## Sr3Rh4Sn4 (I-43m), (211) surface
r²SCAN results
specific surface energy: 1.05 J m-2

## ordered Ge₀.₅Si₀.₅S₂ (I4̄)
G0W0 from r²SCAN (with r²SCAN's spin-orbit coupling added) results
calculated spin-orbit-corrected G0W0 minimum direct gap: 4.36 eV
calculated difference between the direct and fundamental band gaps (G0W0+SOC): 0.33 eV

## AcGaO₃ (Pm3̄m)
HSE results
calculated band gap: 5.05 eV

## ErAlF₆ (Fm3̄m)
r²SCAN+rVV10 results
remark: 4f moments left out
net spin moment: 0.00 μ_B/atom

## AgGa15Bi8P8 (C2)
HSE results
calculated band gap: 0.00 eV

## Pr₂AuP₃ (Pnma)
r²SCAN results
remark: 4f moments left out
net spin moment: 0.00 μ_B/atom

## HgNO₂ (P2₁/c), temperature: 300, doping: 20
r²SCAN results
Fermi surface complexity factor at 300 K for an electron concentration of 10²⁰ cm⁻³: 1.3
n-type power factor anisotropy at 300 K (best-axis peak over worst-axis value at the same doping): 11.3
p-type Nv*K* at 300 K and a carrier density of 10²⁰ cm⁻³: 1.6
thermoelectric power factor (PF) anisotropy ratio, best/worst axis, with hole doping optimised for the best axis (T = 300 K): 11.9

## Cu2SiTe2Se (Cmc21)
HSE06 with spin-orbit coupling results
Eg,dir − Eg (HSE06+SOC): 0.17 eV
HSE06 band gap reduction due to spin-orbit coupling: 0.06 eV

## Li₂RhIn (F4̄3m)
r²SCAN results
volume: 15.4 Å³/atom

## Mn₂Si (Pnma)
r²SCAN results
formation enthalpy: -0.27 eV per atom

## V₄MoMn (P4/mmm)
r²SCAN+rVV10 results
volume: 13.2 Å³/atom

## NbW₂Mo (Immm)
r²SCAN results
calculated band gap: 0.00 eV

## cubic CdO2 (Pa-3)
evGW0 from r²SCAN results
Eg^dir (evGW₀): 3.86 eV

## Mg₂Zr (I4/mmm), (001) face
r²SCAN results
work function Φ: 3.03 eV

## TlO(OH) (Pmn2₁)
r²SCAN results
density: 8.70 g/cm³
formation energy with respect to competing phases: -1 meV atom⁻¹

## ZrRhZn (Cmcm), (001) face
r²SCAN results
specific surface energy: 1.78 J m-2

## LaMnO₃ (Pnma)
r²SCAN results
density: 6.68 g/cm³
formation energy with respect to competing phases: -31 meV atom⁻¹
cohesive energy Ec: 6.15 eV per atom
D(EF): 0.09 per eV per atom
measured: density = 6.84 g/cm³, cohesive energy = 6.084 eV per atom (perovskite)

## Sc₅Ge₂ (C2/c)
r²SCAN results
elongation of the Wulff polyhedron: 1.04
equilibrium crystal shape (ECS) flatness: 1.04
fraction of the Wulff shape covered by the predominant {hkl} family: 20 %
mean surface energy of the equilibrium morphology: 1.324 J m-2
energy of formation of a 5 nm nanocrystal: -0.418 eV per atom
sphericity of the Wulff shape: 0.96

## TaW₄ (R3̄m), (0001) face
r²SCAN results
specific surface energy: 3.65 J m-2

## Ti₃PbC₂ (P6₃/mmc), (0001) face
r²SCAN results
work function Φ: 4.64 eV

## SrGaSbO₅ (P1̄), non-spin-polarized
r²SCAN results
modulus of rigidity: 51.3 GPa
Young's modulus: 132 GPa

## Sr₆VO₈ (Fm3̄m)
HSE results
calculated minimum vertical gap between the valence and conduction bands: 3.03 eV

## Pt₅HgP (P4/mmm), (001) face
r²SCAN results
specific surface energy: 1.33 J m-2

## Mg₄Ir₇Ge₆ (Im3̄m)
r²SCAN results
net spin moment: 0.00 μ_B/atom

## La₃₁Zr (Pm3̄m)
r²SCAN results
volume: 36.4 Å³/atom

## MnAu₈Sc₇S₁₆ (C2/m)
r²SCAN, harmonic results
r2SCAN frequency of the lowest optical mode at Γ (negative values denote imaginary frequencies): 19 1/cm
largest vibrational wavenumber at the Brillouin-zone centre (r2SCAN, LO shift omitted): 427 1/cm
min. cell-doubling phonon freq. (r2SCAN, imaginary as negative): 12 1/cm
largest imaginary phonon frequency (r2SCAN, given as negative, 0 if none): 0 1/cm
phonon cutoff frequency from r2SCAN: 427 1/cm
mean phonon wavenumber at the r²SCAN level: 200 1/cm

## Ag₄Hg₃Sn₂Se₉ (P1)
r²SCAN results
static dielectric constant ε0: 18.0

## ordered ZnTe₀.₂₅Se₀.₇₅ (R3m), Fe substitutional on Zn (Fe_{Zn})
the study of a defect in HSE06 (with r²SCAN+rVV10's lattice and size correction) results
HSE06 donor ionization energy: 1.55 eV
min(ET − EV, EC − ET) for the deepest defect level in HSE06: 0.01 eV

## TiNbB₃ (Cmcm), (010) face
r²SCAN results
work function Φ: 4.19 eV

## ordered Hg₀.₅Cd₀.₅O (R3̄m)
HSE results
calculated band gap: 1.99 eV

## Ge₄S₉ (Pca2₁)
r²SCAN+rVV10 results
net spin moment: 0.00 μ_B/atom

## Hg₃BeSe₄ (I4̄2m)
the study of doping limits (r²SCAN+rVV10, against HSE06's band edges) results
n-type doping limit below the CBM: -0.34 eV
p-type dopability limit above the valence band edge: -0.15 eV